Computed values

Task: estimate the GGA-PBEsol result for Ge<sub>3</sub>Sb<sub>2</sub>Se<sub>2</sub>STe<sub>3</sub> (Cm).
Answer: cell volume per atom 26.6 Å³ per atom

Task: estimate the MACE-MPA-0 (machine-learned potential) result for MnFeNi (P3m1).
Answer: cell volume per atom 11.1 Å³ per atom

Q: What does GGA-PBEsol give for HfTiO<sub>4</sub> (I4<sub>1</sub>md)?
A: The cell volume per atom is 11.3 Å³ per atom.

Task: estimate the GGA-PBE result for MgCdZn4O6 (Cm).
Answer: cell volume per atom 13.0 Å³ per atom